r2SCAN meta-GGA gives Ca1 Sb3 Y1 Zr1 in Imm2, No. 44 a volumetric mass density of 5.65 g/cm^3, a ΔE vs. competing phases of 38 meV/atom, a cohesive energy per atom of 4.35 eV per atom and a density of states at the Fermi energy of 0.14 per eV per atom.
r2SCAN meta-GGA predicts that Cu1 Li2 Zn1 in Fm-3m, No. 225 has a volumetric mass density of 4.49 g/cm^3, a cohesive energy per atom of 2.15 eV per atom and a density of states at the Fermi energy of 0.31 per eV per atom.
r2SCAN meta-GGA predicts that O5 Sc2 Sr2 in C2/m, No. 12 has a volumetric mass density of 4.32 g/cm^3, a ΔE vs. competing phases of 92 meV/atom and a cohesive energy per atom of 6.27 eV per atom.
r2SCAN+rVV10 gives Cu1 Mo2 Nb1 Se6 in P63/mcm, No. 193 a volumetric mass density of 7.09 g/cm^3, a ΔE vs. competing phases of 45 meV/atom and a cohesive energy per atom of 4.63 eV per atom.
r2SCAN meta-GGA gives Ag6 As6 Gd1 Na1 O24 Sr4 in P1, No. 1 a volumetric mass density of 5.40 g/cm^3, a ΔE vs. competing phases of 39 meV/atom and a cohesive energy per atom of 4.51 eV per atom.
DFT (PBEsol) predicts that Pb1 Pt3 Sn5 in Imm2, No. 44 has a volumetric mass density of 11.19 g/cm^3, a ΔE vs. competing phases of 35 meV/atom and a density of states at the Fermi energy of 0.36 per eV per atom.
r2SCAN meta-GGA predicts that Cs1 Sc4 Se6 in Pmm2, No. 25 has a volumetric mass density of 4.17 g/cm^3, a ΔE vs. competing phases of 11 meV/atom, a cohesive energy per atom of 4.83 eV per atom and a density of states at the Fermi energy of 0.33 per eV per atom.
r2SCAN+rVV10 gives Pb4Ru4O13 in F-43m a volumetric mass density of 8.88 g/cm^3, a ΔE vs. competing phases of -42 meV/atom, a cohesive energy per atom of 4.94 eV per atom and a density of states at the Fermi energy of 0.27 per eV per atom.
r2SCAN meta-GGA gives half-Heusler TaCoSn in F-43m, No. 216 a volumetric mass density of 11.48 g/cm^3, a ΔE vs. competing phases of -110 meV/atom and a cohesive energy per atom of 5.56 eV per atom.
r2SCAN meta-GGA predicts that ZrCu5 in F-43m has a volumetric mass density of 8.55 g/cm^3, a ΔE vs. competing phases of 1 meV/atom, a cohesive energy per atom of 4.33 eV per atom and a density of states at the Fermi energy of 0.63 per eV per atom.
r2SCAN meta-GGA predicts that Cs1 F4 Sc1 in P-62m, No. 189 has a volumetric mass density of 3.68 g/cm^3, a ΔE vs. competing phases of 14 meV/atom and a cohesive energy per atom of 5.26 eV per atom.
r2SCAN meta-GGA gives Ba1 O3 in P-421m, No. 113 a volumetric mass density of 5.29 g/cm^3 and a cohesive energy per atom of 4.09 eV per atom.